1. FeMnNi9Pd [P4mm]: PET-OMat-S (machine-learned potential) K0 181 GPa
2. OTl2, 2D form, biaxial strain ε∥ = -1.5%: HSE06@PBE valence band maximum below the vacuum level 5.34 eV